Computed values

monoclinic niobium triselenide (001) grown on rhombohedral germanium telluride (11-20); r²SCAN+rVV10; shortest nearest-neighbour distance across the interface: 2.69 Å; interfacial dipole: 0.56 eV
tetragonal yttrium disilicide (001) grown on pyrochlore lanthanum stannate (100); r²SCAN+rVV10; shortest nearest-neighbour distance across the interface: 1.65 Å; interfacial dipole: -0.45 eV
P-4m2 Ga2AsP(001) [zincblende (100)] on Cmc21 Bi2GeO5(100); r²SCAN+rVV10; shortest nearest-neighbour distance across the interface: 1.59 Å
rhombohedral arsenic(0001) grown on hexagonal zinc sulfide (0001)A [4H polytype]; r²SCAN+rVV10; shortest nearest-neighbour distance across the interface: 2.67 Å; interfacial dipole: -0.48 eV